DFT results

Task: estimate the DFT (LDA) result for YAgS2O8 (Amm2) (at 10 GPa).
Answer: volume 11 Å3/atom

Task: estimate the WC result for Ba3HfTi2O9 (P4/mmm) (at 15 GPa).
Answer: effective mass of electrons 0.58 m_0